With r2SCAN+rVV10, we obtain for mercury tin selenide (HgSn$_{4}$Se$_{8}$) (#166) an interband contribution to ε$_{2}$ at 3 eV of 9.0 and an interband contribution to ε$_{2}$ at 5 eV of 12.